Calculated properties

With r2SCAN+SOC, we obtain for Ti3Ge5As (C2, No. 5) a density of states within about 0.2 eV of the Fermi level of 0.344 states/eV per atom.
Calculations on Ni5Cd (P4/mmm) with PBEsol yield a density of states within about 0.2 eV of the Fermi level of 1.439 states/eV per atom, a spin polarisation near the Fermi level of -65.43 %, a shear modulus (Hill average) of 65.05 GPa, a Young's modulus (Hill average) of 174.7 GPa, an elastic constant C11 of 259.9 GPa and an elastic constant C12 of 125.6 GPa.
Calculations on CaCuSi2 (P63/mmc) with AM05 (remark: doubtful: the k-mesh, or the interpolation on it, may be too coarse) yield a density of states within about 0.2 eV of the Fermi level of 0.316 states/eV per atom.
Calculations on ScTaAg (P4/nmm, No. 129) with SCAN yield a density of states within about 0.2 eV of the Fermi level of 0.728 states/eV per atom.